crystal, space group, system, functional, remark, result
oxygen vacancy with 2 incorporated fluorine atoms near the interface of amorphous Al2O3 on amorphous InGaZn4O7, -, "0.1 Å deep in a-Al2O3, measured from interface 1", HSE06, one site in one model; shallow levels aren't counted, q for E_VBM ≤ E_F ≤ E_CBM in a-InGaZn4O7 0.00 e
aqueous equilibrium [AgCl2]⁻ + Cl⁻ + H2O ⇌ [AgCl3(H2O)]²⁻, -, -, PBE0-D3(BJ)/SMD//B3LYP-D4 with 12 explicit outer waters, the same calculation in ωB97M-V/SMD missed its lab check; the method's mean absolute error on like measurements is 2.2 log units, log10 K_assoc at T = 25 °C -4.3
α-Al2O3, -, "As_O, in the q = -1 charge state", r2SCAN, such values missed their lab check, "O 1s binding-energy shift from the defect-free crystal in the initial-state approximation (average of 2 atoms 2.8 Å from the defect center, 3rd highest shift of 3 distinct groups at that distance) -0.97 eV; initial-state O 1s BE shift vs. pristine bulk (2-atom average, 2.8 Å from defect center, 2nd highest value of 3 site types there) -0.89 eV; average O 1s BE shift vs. the defect-free crystal in the initial-state approximation (2 atoms 2.8 Å from the defect centre, highest-valued of 3 groups at this distance) -0.64 eV; oxygen 1s initial-state chemical shift in binding energy, referenced to the perfect lattice and averaged over the 2 atoms in the lower-valued of 2 distinct sets lying 2.9 Å from the centre of the defect -0.56 eV; average initial-state O 1s core-level shift (CLS, binding-energy scale) from pristine bulk for 2 atoms in the shell 2.9 Å from the defect center, higher in value of the shell's 2 environments -0.43 eV; initial-state O 1s core-level binding energy shift relative to the pristine crystal for an atom 3.0 Å from the defect center -0.39 eV"
dissociation of adsorbed cyclo[C(CCH)CCHCHCH] into cyclo[C(CC)CCHCHCH]* and H* on Al/Ir-terminated IrAl(110), -, -, rev-vdW-DF2, not checked against measurements, ΔE_r (each adsorbed species calculated separately) 0.35 eV
NbNiB, Cmcm, axes c < a < b, r2SCAN + Boltzmann transport with electron-phonon scattering, this method missed its lab check on Hall coefficients for a constant mean free path; so anisotropic that a polycrystal's value can lie far from the mean, "low-field ordinary Hall constant at 295 K for a field applied along the a direction (positive if hole-like) 2.20 ×10⁻¹⁰ m³/C; weak-field ordinary Hall coefficient at 295 K with the magnetic field along the b axis -0.678 ×10⁻¹⁰ m³/C; ordinary Hall coefficient R_0 in the low-field limit (T = 295 K, H ∥ c, negative for electrons) 1.16 ×10⁻¹⁰ m³/C; orientationally averaged weak-field ordinary Hall coefficient at 295 K 0.893 ×10⁻¹⁰ m³/C; 295 K Hall mobility calculated from directional means (phonon scattering only) 3.3 cm² V⁻¹ s⁻¹"
the gas-phase dissociative ionization e⁻ + TeHI → TeI + H⁺ + 2 e⁻, -, -, CCSD(T)//ωB97X-D3(BJ), not checked against measurements, reaction threshold energy from thermochemistry at 0 K 16.11 eV
gas-phase reaction [BCl2(NEt2)]2 → 2 BCl2(NEt2), -, -, PBE0-D3(BJ), not checked against measurements, "enthalpy change of dissociation at 298 K 37.6 kJ mol⁻¹; ΔrS(298 K, 1 bar) 252 J/(mol K)"
substitutional B on one Si site 0.5 Å below the Si-terminated (112) surface of tetragonal WSi2, -, -, RPBE on rescaled rev-vdW-DF2 geometries, the same calculation in rev-vdW-DF2 missed its lab check on pure metals, "reaction energy of B-for-Si substitution by BH3 gas, with 3/2 H2(g) and solid Si as by-products -0.07 eV; segregation energy ΔE_seg referenced to a like site 4.4 Å beneath the surface (negative values favour this site) -0.92 eV"
amorphous oxide of In and Ga in the atomic ratio 1:2, -, "O atom (bonded to 2 In and 1 Ga; 3.19 Å from the defect) at an O vacancy (charge +2; the missing O was bonded to 4 In; nearest metals In at 2.0 Å, In at 2.2 Å, In at 2.5 Å, Ga at 3.2 Å and In at 3.5 Å)", r2SCAN, "not checked against measurements; a learned potential made the glass; includes a lasting rearrangement of the glass; without the cell's charged background, about 0.2 eV higher per unit of positive charge; with the core hole its sign may differ", initial-state O 1s core-level binding energy shift relative to the O average in the defect-free film -0.15 eV; initial-state O 1s core-level binding energy shift relative to the same atom in the defect-free structure -0.24 eV
clean Cu(111) surface, -, "reaction HfCp(NMe2)3 → C11H22HfN3* + H* (by C-H scission; HfCp(NMe2)3 = (cyclopentadienyl)tris(dimethylamido)hafnium) at a full inhibitor layer of butylamine (bound by BuNH2 → C4H10N* + ½ H2; 6.1 per nm²), supercell area 1.48 nm², p_gas = 10 Pa", transition-state theory on optB88-vdW//r2SCAN+rVV10, "not checked against measurements; a surface atom is drawn up, over an unknown barrier; from a constrained structure, not a true saddle; the final products' energy is unknown; with estimated vibrations", "log10 of the net rate per site in s⁻¹ at 150 °C, ignoring competing reactions -42.6; log10 of the net rate per site in s⁻¹ at 250 °C, ignoring competing reactions -35.0; log10 of the net rate per site in s⁻¹ at 350 °C, ignoring competing reactions -29.7"
Ge-substituted wurtzite GaN (cation-site fraction 18.8%) with compensating cation vacancies (cation-site fraction 6.25%), -, "zero external stress, random alloy modelled by one Ga36Ge9N48 SQS", HSE06, not checked against measurements, square of the thickness-mode electromechanical coupling factor k_t 1.7 %
monoclinic P21/c Hf0.5Zr0.5O2 with 12.5% cation-site Fe doping and 3.12% of O sites vacant for charge compensation, -, "zero external stress, random alloy modelled by one Hf14Zr14Fe4O62 SQS", HSE06, not checked against measurements, computed E_gap (counting any defect levels) 3.8 eV
HfSiO4, I41/amd, Ti_Si, r2SCAN with HSE06 band edges, a further charge may be stable; this method missed its lab check, maximum stable charge state 0.00 e
"SiH4/CoSi2(111) adsorption system, bare substrate with Si-Co-Si trilayer termination", -, "molecular adsorption, coverage 0.91 nm⁻²", rev-vdW-DF2, "not checked against measurements; at best metastable, as a reacted form is lower in r2SCAN+rVV10", "energy of adsorption, negative when adsorption is favorable -0.20 eV"
gas-phase reaction Al(CH3O)(CH3)2 → Al(CH3)2 + CH3O, -, -, a collision-limit estimate on PBE0-D3(BJ) with Lindemann falloff, not checked against measurements, log10 of the upper limit to the rate constant in s⁻¹ at 300 °C in 100 Pa of N2 -23.5
AlH(CH3)2I* + TiI3* → Al(CH3)2I* + TiHI3* step on the (110) surface of Al3Ti with Al termination, -, -, rev-vdW-DF2, "this method missed its lab check; a bond is so stretched that an adsorbate may be little more than its pieces; the saddle is only one stage's, and another may be higher; the barrier may be far too high, as the path may not begin at the reactant's lowest pose; DFT didn't follow the whole path", reaction barrier referenced to the separately adsorbed reactants 0.56 eV